Computed values

Within r2SCAN meta-GGA, calcium zirconium lead oxide (Ca₂ZrPbO₆) in R3, rhombohedral is found to have a relative permittivity ε_r (electronic contribution, averaged over directions) of 4.541, a n_avg (long-wavelength limit, mean over directions) of 2.131 and a birefringence n_∥ − n_⊥ relative to the optic axis of -0.034.